1. GeSi2O6 in C2, +1.2% uniaxial strain along [001]: DFT-PBEsol maximum distance from Si to its first-shell neighbors 1.632 Å, average strain perpendicular to the loading direction -0.236 %